With r2SCAN+rVV10 on rescaled rev-vdW-DF2 geometries, we obtain for subsurface oxygen occupying an interstitial position in Sc-terminated ScSi(010) (axes c < a < b, the most weakly bound atom of an adsorbed layer of 5.2 O atoms/nm² (3 per cell), with the others left on the surface, most stable site 2.15 to 4.3 Å deep) (remark: the same calculation in rev-vdW-DF2 missed its lab check on pure metals; metastable, as a structure with a displaced host atom lies lower) an energy relative to O on the surface of 0.42 eV.
With rev-vdW-DF2, we obtain for subsurface interstitial O under the Ru(0001) surface (the most weakly bound atom of an adsorbed layer of 15.7 O atoms/nm² (9 per cell), with the others left on the surface, most stable site up to 2.15 Å deep) (remark: this method missed its lab check on pure metals) an energy relative to O on the surface of 2.30 eV.
With BEEF-vdW on rescaled rev-vdW-DF2 geometries, we obtain for subsurface interstitial O under the N-terminated ε-TaN(10-11) surface (the most weakly bound atom of an adsorbed layer of 4.8 O atoms/nm² (4 per cell), with the others left on the surface, most stable site up to 2.15 Å deep) (remark: the same calculation in rev-vdW-DF2 missed its lab check on pure metals; metastable, as a structure with another adatom moved lies lower) an energy relative to O on the surface of 1.65 eV.
Calculations on subsurface interstitial O under the Pt(111) surface (the most weakly bound atom of an adsorbed layer of 10.6 O atoms/nm² (5 per cell), with the others left on the surface, most stable site up to 2.15 Å deep) with RPBE on rescaled rev-vdW-DF2 geometries (remark: the same calculation in rev-vdW-DF2 missed its lab check on pure metals; the layer reconstructs the surface, and other reconstructions may be lower) yield an energy relative to O on the surface of 0.90 eV.